First-principles data

crystal & case & functional & remark & minimum Hf–O bond length [angstrom] & longest Hf–O bond length [angstrom] & length of the Hf-Cl bond to the adsorbed species [angstrom] \\
\hline
clean (001)-oriented monoclinic HfO$_{2}$ surface & surface Hf atom (bonded to 6 O, and to Cl of the adsorbate; 1.1 Å below the adsorbate-free surface's top heavy atom) beside reacted SiMe3Cl (split into C3H9Si (on O) and Cl (on Hf)), coverage 0.95 per nm² & r²SCAN+rVV10 & the surface is metastable, as it has a lower form; other products may be lower & 1.99 & 2.52 & 2.94 \\